amorphous Ga-Zn oxide (Ga:Zn = 1:1), O atom (bonded to 2 Ga and 1 Zn; 3.21 Å from the defect) at an O vacancy holding two H (charge +2; as one H on metal and a hydroxyl; the missing O was bonded to 1 Ga and 2 Zn; nearest metals Ga at 1.7 Å, Zn at 2.1 Å, Zn at 2.1 Å, Zn at 2.9 Å and Zn at 3.8 Å); DFT (r2SCAN) (remark: not checked against measurements; a learned potential made the glass; without the cell's charged background, about 0.2 eV higher per unit of positive charge; with the core hole its sign may differ); O 1s binding energy shift in the initial-state approximation, relative to the O mean in the pristine film: -0.14 eV; initial-state oxygen 1s core-electron binding energy minus that of the same atom without the defect: 0.43 eV
amorphous In-Ga-O with In:Ga = 3:1, O atom (bonded to 1 In and 2 Ga; to 2 In and 1 Ga without the defect; 2.46 Å from the defect) at an O vacancy with one H 3.7 Å away (charge -1; as H on metal; the missing O was bonded to 2 In and 1 Ga; the metals nearest to the vacant site are In at 2.0 Å, In at 2.0 Å, In at 3.4 Å, In at 3.4 Å and In at 3.5 Å); DFT (r2SCAN) (remark: not checked against measurements; a learned potential made the glass; metals trap two of the electrons, and in HSE06 such forms are almost never as stable as charge +1; without the cell's charged background, about 0.2 eV higher per unit of positive charge; with the core hole its sign may differ); O 1s binding energy shift in the initial-state approximation, relative to the O mean in the pristine film: -0.41 eV; initial-state oxygen 1s core-electron binding energy minus that of the same atom without the defect: -0.66 eV
amorphous Ga-Zn-O with Ga:Zn = 2:1, O atom (bonded to 1 Ga and 3 Zn; 3.09 Å from the defect) at interstitial H (charge +1; as a hydroxyl; nearest metals Ga at 2.3 Å, Ga at 2.4 Å, Ga at 2.6 Å, Ga at 3.3 Å and Ga at 3.3 Å); DFT (r2SCAN) (remark: not checked against measurements; a learned potential made the glass; without the cell's charged background, about 0.2 eV higher per unit of positive charge; with the core hole its sign may differ); O 1s binding energy shift in the initial-state approximation, relative to the O mean in the pristine film: 0.43 eV; initial-state oxygen 1s core-electron binding energy minus that of the same atom without the defect: 0.11 eV
non-crystalline InGaZnO4, O atom (bonded to 3 In; 3.89 Å from the defect) at an O vacancy (charge +2; the missing O was bonded to 1 In, 1 Ga and 2 Zn; nearest metals Zn at 2.2 Å, Zn at 2.4 Å, Ga at 2.5 Å, In at 2.6 Å and Ga at 3.5 Å); DFT (r2SCAN) (remark: not checked against measurements; a learned potential made the glass; without the cell's charged background, about 0.2 eV higher per unit of positive charge; with the core hole its sign may differ); O 1s binding energy shift in the initial-state approximation, relative to the O mean in the pristine film: 0.36 eV; initial-state oxygen 1s core-electron binding energy minus that of the same atom without the defect: 0.22 eV
amorphous In-Ga-Zn oxide (In:Ga:Zn = 1:4:1), O atom (bonded to 3 Ga; 3.33 Å from the defect) at an O vacancy holding two H (charge 0; as two H on metals; the missing O was bonded to 3 Ga; nearest metals Ga at 2.1 Å, Ga at 2.3 Å, Ga at 2.9 Å, Zn at 3.0 Å and Ga at 3.2 Å); DFT (r2SCAN) (remark: not checked against measurements; a learned potential made the glass; includes a lasting rearrangement of the glass; with the core hole its sign may differ); O 1s binding energy shift in the initial-state approximation, relative to the O mean in the pristine film: 0.77 eV; initial-state oxygen 1s core-electron binding energy minus that of the same atom without the defect: 0.09 eV
amorphous Ga-Zn-O with Ga:Zn = 5:1, O atom (bonded to 3 Ga; 3.20 Å from the defect) at an O vacancy holding one H (charge -1; as H on metal; the missing O was bonded to 2 Ga and 2 Zn; nearest metals Zn at 1.6 Å, Ga at 1.8 Å, Ga at 2.1 Å, Zn at 2.2 Å and Ga at 3.2 Å); DFT (r2SCAN) (remark: not checked against measurements; a learned potential made the glass; metals trap two of the electrons; without the cell's charged background, about 0.2 eV higher per unit of positive charge; with the core hole its sign may differ); O 1s binding energy shift in the initial-state approximation, relative to the O mean in the pristine film: -0.16 eV; initial-state oxygen 1s core-electron binding energy minus that of the same atom without the defect: -0.16 eV
amorphous In-Zn oxide (In:Zn = 1:3), O atom (bonded to 4 Zn; 2.81 Å from the defect) at interstitial H (charge -1; as H on metal; nearest metals Zn at 1.6 Å, Zn at 1.7 Å, Zn at 2.8 Å, Zn at 3.1 Å and Zn at 3.2 Å); DFT (r2SCAN) (remark: not checked against measurements; a learned potential made the glass; usually not the lowest form at this charge; includes a lasting rearrangement of the glass; without the cell's charged background, about 0.2 eV higher per unit of positive charge; with the core hole its sign may differ); O 1s binding energy shift in the initial-state approximation, relative to the O mean in the pristine film: 0.23 eV; initial-state oxygen 1s core-electron binding energy minus that of the same atom without the defect: -0.01 eV
amorphous Ga-Zn-O with Ga:Zn = 1:5, O atom (bonded to 4 Zn; 3.84 Å from the defect) at interstitial H (charge -1; as a hydroxyl; nearest metals Ga at 2.4 Å, Zn at 2.4 Å, Zn at 2.8 Å, Zn at 3.0 Å and Zn at 3.1 Å); DFT (r2SCAN) (remark: not checked against measurements; a learned potential made the glass; metals trap two of the electrons, and in HSE06 such forms are almost never as stable as charge +1; includes a lasting rearrangement of the glass; without the cell's charged background, about 0.2 eV higher per unit of positive charge; with the core hole its sign may differ); O 1s binding energy shift in the initial-state approximation, relative to the O mean in the pristine film: 0.20 eV; initial-state oxygen 1s core-electron binding energy minus that of the same atom without the defect: -0.06 eV
amorphous In-Ga-O with In:Ga = 1:2, O atom (bonded to 2 In and 1 Ga; 3.01 Å from the defect) at an O vacancy (charge +2; the missing O was bonded to 3 Ga; nearest metals Ga at 1.9 Å, Ga at 2.1 Å, Ga at 2.4 Å, Ga at 3.1 Å and In at 3.3 Å); DFT (r2SCAN) (remark: not checked against measurements; a learned potential made the glass; without the cell's charged background, about 0.2 eV higher per unit of positive charge; with the core hole its sign may differ); O 1s binding energy shift in the initial-state approximation, relative to the O mean in the pristine film: -0.11 eV; initial-state oxygen 1s core-electron binding energy minus that of the same atom without the defect: 0.09 eV
amorphous In-Ga-Zn oxide (In:Ga:Zn = 1:2:1), O atom (bonded to 2 Ga and 1 Zn; 3.21 Å from the defect) at an O vacancy holding two H (charge +2; as one H on metal and a hydroxyl; the missing O was bonded to 2 Ga and 1 Zn; nearest metals Ga at 1.6 Å, Zn at 2.7 Å, Ga at 2.8 Å, Ga at 2.8 Å and Ga at 3.1 Å); DFT (r2SCAN) (remark: not checked against measurements; a learned potential made the glass; without the cell's charged background, about 0.2 eV higher per unit of positive charge; with the core hole its sign may differ); O 1s binding energy shift in the initial-state approximation, relative to the O mean in the pristine film: 0.31 eV; initial-state oxygen 1s core-electron binding energy minus that of the same atom without the defect: 0.05 eV
amorphous Ga-Zn oxide (Ga:Zn = 1:2), O atom (bonded to 1 Ga and 3 Zn; 3.12 Å from the defect) at an O vacancy with one H 2.4 Å away (charge -1; as H on metal; the missing O was bonded to 1 Ga and 3 Zn; the metals nearest to the vacant site are Zn at 1.6 Å, Ga at 1.8 Å, Zn at 2.0 Å, Zn at 2.5 Å and Zn at 3.5 Å); DFT (r2SCAN) (remark: not checked against measurements; a learned potential made the glass; metals trap two of the electrons, and in HSE06 such forms are almost never as stable as charge +1; without the cell's charged background, about 0.2 eV higher per unit of positive charge; with the core hole its sign may differ); O 1s binding energy shift in the initial-state approximation, relative to the O mean in the pristine film: 0.14 eV; initial-state oxygen 1s core-electron binding energy minus that of the same atom without the defect: -0.12 eV
a-InGaZnO (In:Ga:Zn = 3:1:1), O atom (bonded to 3 In and 1 Zn; 3.06 Å from the defect) at an O vacancy holding two H (charge +2; as one H on metal and a hydroxyl; the missing O was bonded to 3 In and 1 Zn; nearest metals In at 2.1 Å, In at 2.2 Å, Zn at 2.7 Å, In at 2.7 Å and Zn at 2.9 Å); DFT (r2SCAN) (remark: not checked against measurements; a learned potential made the glass; without the cell's charged background, about 0.2 eV higher per unit of positive charge; with the core hole its sign may differ); O 1s binding energy shift in the initial-state approximation, relative to the O mean in the pristine film: 0.10 eV; initial-state oxygen 1s core-electron binding energy minus that of the same atom without the defect: -0.06 eV
amorphous In-Ga-O with In:Ga = 1:1, O vacancy holding two H (charge 0); DFT (r2SCAN) (remark: not checked against measurements; a learned potential made the glass; with the core hole its sign may differ; some sites include a lasting rearrangement of the glass); initial-state O 1s BE shift (avg. over O within 4 Å of the defect vs. same atoms without it, avg. of 8 sites): -0.01 eV; defect-induced change in the average initial-state 1s binding energy of the same oxygen atoms within 4 Å of the defect (minimum across 8 sites): -0.11 eV; initial-state O 1s BE shift (avg. over O within 4 Å of the defect vs. same atoms without it, max. of 8 sites): 0.03 eV; spread (1σ) of the initial-state O 1s BE shift among 8 sites, each the average over O atoms within 4 Å of the defect, relative to the same atoms in the defect-free structure: 0.05 eV
a-InGaZnO (In:Ga:Zn = 2:1:2), O atom (bonded to 3 In and 1 Ga; to 4 In without the defect; 3.46 Å from the defect) at an O vacancy holding two H (charge 0; as two H on metals; the missing O was bonded to 1 In, 1 Ga and 1 Zn; nearest metals Ga at 1.7 Å, Zn at 2.1 Å, In at 2.2 Å, Zn at 3.4 Å and Ga at 3.5 Å); DFT (r2SCAN) (remark: not checked against measurements; a learned potential made the glass; with the core hole its sign may differ); O 1s binding energy shift in the initial-state approximation, relative to the O mean in the pristine film: -0.22 eV; initial-state oxygen 1s core-electron binding energy minus that of the same atom without the defect: -0.10 eV
a-InGaZnO (In:Ga:Zn = 4:1:1), O atom (bonded to 3 In and 1 Zn; 3.10 Å from the defect) at an O vacancy (charge 0; the missing O was bonded to 4 In; nearest metals In at 1.8 Å, In at 2.1 Å, In at 2.2 Å, In at 2.8 Å and In at 3.5 Å); DFT (r2SCAN) (remark: not checked against measurements; a learned potential made the glass; includes a lasting rearrangement of the glass; with the core hole its sign may differ); O 1s binding energy shift in the initial-state approximation, relative to the O mean in the pristine film: 0.16 eV; initial-state oxygen 1s core-electron binding energy minus that of the same atom without the defect: -0.17 eV
amorphous In-Ga-Zn oxide (In:Ga:Zn = 1:1:2), O atom (bonded to 2 Ga and 1 Zn; 2.85 Å from the defect) at interstitial H (charge +1; as a hydroxyl; nearest metals Ga at 2.5 Å, In at 2.6 Å, In at 2.7 Å, Ga at 2.9 Å and Zn at 3.0 Å); DFT (r2SCAN) (remark: not checked against measurements; a learned potential made the glass; without the cell's charged background, about 0.2 eV higher per unit of positive charge; with the core hole its sign may differ); O 1s binding energy shift in the initial-state approximation, relative to the O mean in the pristine film: 0.28 eV; initial-state oxygen 1s core-electron binding energy minus that of the same atom without the defect: 0.07 eV
amorphous In-Zn-O with In:Zn = 1:2, O atom (bonded to 2 In and 2 Zn; 2.95 Å from the defect) at an O vacancy with two H 4.3 Å away (charge 0; as two H on metals; the missing O was bonded to 4 In; the metals nearest to the vacant site are In at 2.2 Å, In at 2.7 Å, In at 2.7 Å, In at 2.9 Å and Zn at 3.0 Å); DFT (r2SCAN) (remark: not checked against measurements; a learned potential made the glass; includes a lasting rearrangement of the glass; with the core hole its sign may differ); O 1s binding energy shift in the initial-state approximation, relative to the O mean in the pristine film: 0.51 eV; initial-state oxygen 1s core-electron binding energy minus that of the same atom without the defect: 0.08 eV
a-InGaZnO (In:Ga:Zn = 3:2:1), O atom (bonded to 1 In, 2 Ga and 1 Zn; 2.81 Å from the defect) at interstitial H (charge -1; as H on metal; nearest metals In at 1.8 Å, Zn at 2.1 Å, Ga at 2.7 Å, Zn at 3.1 Å and Ga at 3.5 Å); DFT (r2SCAN) (remark: not checked against measurements; a learned potential made the glass; usually not the lowest form at this charge; without the cell's charged background, about 0.2 eV higher per unit of positive charge; with the core hole its sign may differ); O 1s binding energy shift in the initial-state approximation, relative to the O mean in the pristine film: 0.59 eV; initial-state oxygen 1s core-electron binding energy minus that of the same atom without the defect: -0.05 eV
amorphous In-Zn-O with In:Zn = 2:1, O atom (bonded to 3 In and 1 Zn; 3.27 Å from the defect) at interstitial H (charge +1; as a hydroxyl; nearest metals In at 2.7 Å, In at 2.8 Å, Zn at 2.8 Å, In at 2.9 Å and In at 3.1 Å); DFT (r2SCAN) (remark: not checked against measurements; a learned potential made the glass; without the cell's charged background, about 0.2 eV higher per unit of positive charge; with the core hole its sign may differ); O 1s binding energy shift in the initial-state approximation, relative to the O mean in the pristine film: 0.40 eV; initial-state oxygen 1s core-electron binding energy minus that of the same atom without the defect: 0.25 eV
non-crystalline Ga2O3, O atom (bonded to 3 Ga; 3.08 Å from the defect) at an O vacancy (charge +2; the missing O was bonded to 3 Ga; nearest metals Ga at 1.9 Å, Ga at 1.9 Å, Ga at 2.0 Å, Ga at 3.1 Å and Ga at 3.2 Å); DFT (r2SCAN) (remark: not checked against measurements; a learned potential made the glass; without the cell's charged background, about 0.2 eV higher per unit of positive charge; with the core hole its sign may differ); O 1s binding energy shift in the initial-state approximation, relative to the O mean in the pristine film: -0.52 eV; initial-state oxygen 1s core-electron binding energy minus that of the same atom without the defect: -0.18 eV
amorphous In-Ga oxide (In:Ga = 1:5), O atom (bonded to 3 Ga; 3.91 Å from the defect) at an O vacancy holding one H (charge +1; as H on metal; the missing O was bonded to 3 Ga; nearest metals Ga at 1.9 Å, Ga at 2.2 Å, Ga at 2.5 Å, Ga at 3.4 Å and Ga at 3.4 Å); DFT (r2SCAN) (remark: not checked against measurements; a learned potential made the glass; includes a lasting rearrangement of the glass; without the cell's charged background, about 0.2 eV higher per unit of positive charge; with the core hole its sign may differ); O 1s binding energy shift in the initial-state approximation, relative to the O mean in the pristine film: -0.27 eV; initial-state oxygen 1s core-electron binding energy minus that of the same atom without the defect: -0.02 eV
a-InGaZnO (In:Ga:Zn = 2:3:1), O atom (bonded to 2 Ga and 1 Zn; 3.28 Å from the defect) at an O vacancy (charge 0; the missing O was bonded to 1 In, 2 Ga and 1 Zn; nearest metals In at 1.6 Å, Ga at 1.7 Å, Ga at 2.3 Å, Zn at 2.8 Å and Ga at 3.4 Å); DFT (r2SCAN) (remark: not checked against measurements; a learned potential made the glass; with the core hole its sign may differ); O 1s binding energy shift in the initial-state approximation, relative to the O mean in the pristine film: -0.02 eV; initial-state oxygen 1s core-electron binding energy minus that of the same atom without the defect: 0.07 eV
a-InGaZnO (In:Ga:Zn = 2:1:3), O atom (bonded to 2 In and 1 Ga; 2.60 Å from the defect) at an O vacancy holding two H (charge +2; as one H on metal and a hydroxyl; the missing O was bonded to 3 In and 1 Zn; nearest metals In at 2.0 Å, Zn at 2.3 Å, In at 2.4 Å, In at 2.8 Å and Zn at 2.8 Å); DFT (r2SCAN) (remark: not checked against measurements; a learned potential made the glass; without the cell's charged background, about 0.2 eV higher per unit of positive charge; with the core hole its sign may differ); O 1s binding energy shift in the initial-state approximation, relative to the O mean in the pristine film: 0.10 eV; initial-state oxygen 1s core-electron binding energy minus that of the same atom without the defect: 0.04 eV
a-InGaZnO (In:Ga:Zn = 1:3:6), O atom (bonded to 1 In, 1 Ga and 2 Zn; 2.89 Å from the defect) at an O vacancy with one H 2.3 Å away (charge -1; as H on metal; the missing O was bonded to 1 Ga and 3 Zn; the metals nearest to the vacant site are Ga at 1.5 Å, Zn at 1.7 Å, Zn at 1.7 Å, Zn at 2.6 Å and In at 3.4 Å); DFT (r2SCAN) (remark: not checked against measurements; a learned potential made the glass; metals trap two of the electrons, and in HSE06 such forms are almost never as stable as charge +1; without the cell's charged background, about 0.2 eV higher per unit of positive charge; with the core hole its sign may differ); O 1s binding energy shift in the initial-state approximation, relative to the O mean in the pristine film: -0.35 eV; initial-state oxygen 1s core-electron binding energy minus that of the same atom without the defect: -0.25 eV
amorphous In-Ga-O with In:Ga = 2:1, O atom (bonded to 2 In and 2 Ga; to 3 In and 2 Ga without the defect; 3.50 Å from the defect) at an O vacancy holding one H (charge +1; as H on metal; the missing O was bonded to 2 In and 2 Ga; nearest metals Ga at 1.8 Å, Ga at 2.6 Å, In at 2.7 Å, Ga at 3.5 Å and Ga at 3.5 Å); DFT (r2SCAN) (remark: not checked against measurements; a learned potential made the glass; includes a lasting rearrangement of the glass; without the cell's charged background, about 0.2 eV higher per unit of positive charge; with the core hole its sign may differ); O 1s binding energy shift in the initial-state approximation, relative to the O mean in the pristine film: -0.07 eV; initial-state oxygen 1s core-electron binding energy minus that of the same atom without the defect: -0.19 eV
a-InGaZnO (In:Ga:Zn = 2:1:1), O atom (bonded to 2 In and 2 Zn; 3.57 Å from the defect) at an O vacancy (charge +2; the missing O was bonded to 3 In and 1 Ga; nearest metals In at 2.2 Å, In at 2.3 Å, Ga at 2.4 Å, In at 2.5 Å and In at 3.3 Å); DFT (r2SCAN) (remark: not checked against measurements; a learned potential made the glass; without the cell's charged background, about 0.2 eV higher per unit of positive charge; with the core hole its sign may differ); O 1s binding energy shift in the initial-state approximation, relative to the O mean in the pristine film: 0.34 eV; initial-state oxygen 1s core-electron binding energy minus that of the same atom without the defect: 0.17 eV
a-InGaZnO (In:Ga:Zn = 1:1:4), O atom (bonded to 1 Ga and 3 Zn; 2.85 Å from the defect) at an O vacancy with one H 3.4 Å away (charge -1; as H on metal; the missing O was bonded to 1 Ga and 2 Zn; the metals nearest to the vacant site are Zn at 1.6 Å, Zn at 1.7 Å, Zn at 2.1 Å, Zn at 2.2 Å and Zn at 3.3 Å); DFT (r2SCAN) (remark: not checked against measurements; a learned potential made the glass; it may ionize in a larger cell; metals trap two of the electrons, and in HSE06 such forms are almost never as stable as charge +1; includes a lasting rearrangement of the glass; without the cell's charged background, about 0.2 eV higher per unit of positive charge; with the core hole its sign may differ); O 1s binding energy shift in the initial-state approximation, relative to the O mean in the pristine film: -0.34 eV; initial-state oxygen 1s core-electron binding energy minus that of the same atom without the defect: 0.04 eV
a-InGaZnO (In:Ga:Zn = 3:1:2), O atom (bonded to 2 In and 1 Ga; 3.93 Å from the defect) at interstitial H (charge +1; as a hydroxyl; nearest metals Zn at 2.4 Å, Zn at 2.5 Å, Zn at 2.7 Å, Zn at 2.8 Å and Ga at 3.1 Å); DFT (r2SCAN) (remark: not checked against measurements; a learned potential made the glass; without the cell's charged background, about 0.2 eV higher per unit of positive charge; with the core hole its sign may differ); O 1s binding energy shift in the initial-state approximation, relative to the O mean in the pristine film: -0.23 eV; initial-state oxygen 1s core-electron binding energy minus that of the same atom without the defect: 0.06 eV
non-crystalline In2O3, O atom (bonded to 4 In; 3.76 Å from the defect) at interstitial H (charge +1; as a hydroxyl; nearest metals In at 2.6 Å, In at 2.6 Å, In at 2.6 Å, In at 2.7 Å and In at 2.8 Å); DFT (r2SCAN) (remark: not checked against measurements; a learned potential made the glass; without the cell's charged background, about 0.2 eV higher per unit of positive charge; with the core hole its sign may differ); O 1s binding energy shift in the initial-state approximation, relative to the O mean in the pristine film: -0.05 eV; initial-state oxygen 1s core-electron binding energy minus that of the same atom without the defect: 0.32 eV
a-InGaZnO (In:Ga:Zn = 5:1:6), O atom (bonded to 2 In, 1 Ga and 1 Zn; 3.25 Å from the defect) at an O vacancy (charge 0; the missing O was bonded to 1 In and 3 Zn; nearest metals In at 1.8 Å, Zn at 1.9 Å, Zn at 2.1 Å, Zn at 2.7 Å and Zn at 3.7 Å); DFT (r2SCAN) (remark: not checked against measurements; a learned potential made the glass; with the core hole its sign may differ); O 1s binding energy shift in the initial-state approximation, relative to the O mean in the pristine film: 0.59 eV; initial-state oxygen 1s core-electron binding energy minus that of the same atom without the defect: 0.08 eV
amorphous In-Zn oxide (In:Zn = 1:5), O atom (bonded to 1 In and 3 Zn; 2.96 Å from the defect) at an O vacancy holding one H (charge -1; as H on metal; the missing O was bonded to 1 In and 3 Zn; nearest metals Zn at 1.9 Å, Zn at 2.0 Å, Zn at 2.1 Å, In at 2.6 Å and Zn at 3.1 Å); DFT (r2SCAN) (remark: not checked against measurements; a learned potential made the glass; metals trap two of the electrons, and in HSE06 such forms are almost never as stable as charge +1; without the cell's charged background, about 0.2 eV higher per unit of positive charge; with the core hole its sign may differ); O 1s binding energy shift in the initial-state approximation, relative to the O mean in the pristine film: 0.17 eV; initial-state oxygen 1s core-electron binding energy minus that of the same atom without the defect: 0.08 eV
amorphous In-Zn-O with In:Zn = 5:1, O atom (bonded to 3 In and 1 Zn; to 2 In and 2 Zn without the defect; 3.41 Å from the defect) at interstitial H (charge -1; as a hydroxyl; nearest metals Zn at 2.3 Å, Zn at 2.6 Å, In at 2.7 Å, In at 2.7 Å and In at 3.0 Å); DFT (r2SCAN) (remark: not checked against measurements; a learned potential made the glass; it may ionize in a larger cell; metals trap two of the electrons, and in HSE06 such forms are almost never as stable as charge +1; includes a lasting rearrangement of the glass; without the cell's charged background, about 0.2 eV higher per unit of positive charge; with the core hole its sign may differ); O 1s binding energy shift in the initial-state approximation, relative to the O mean in the pristine film: -0.41 eV; initial-state oxygen 1s core-electron binding energy minus that of the same atom without the defect: -0.11 eV